Calculated properties

reaction N2H4* → 2 NH2* on Mo(110) precovered with 1.7 PhEt per nm², 1.75 nm² cell, PhEt: ethylbenzene by harmonic transition-state theory on optB88-vdW//rev-vdW-DF2 (remark: the same calculation in rev-vdW-DF2 missed its lab check on clean surfaces' barriers; the search may have missed a lower arrangement of the layer) -> lg(k_fwd/s⁻¹) at 200 °C 11.2, lg(k_fwd/s⁻¹) at 300 °C 11.6, lg(k_fwd/s⁻¹) at 400 °C 11.9, log10 of the reverse rate constant in s⁻¹ at 300 °C, per site at unit coverages -14.3
cyclo[CCH₂CH₂CH(O)CHCH₂CH₂CH]* + O* → cyclo[CCH(O)CH₂CH₂CCHCH₂CH₂]* + OH* on Ru(0001) by harmonic transition-state theory on r2SCAN+rVV10//rev-vdW-DF2 (remark: the same calculation in rev-vdW-DF2 missed its lab check on barriers) -> log10 of the site-normalized forward rate constant in s⁻¹ at unit coverages, 200 °C -1.4, log10 of the site-normalized forward rate constant in s⁻¹ at unit coverages, 300 °C 1.2, log10 of the site-normalized forward rate constant in s⁻¹ at unit coverages, 400 °C 3.0, log10 of the reverse rate constant in s⁻¹ at 300 °C, per site at unit coverages 6.2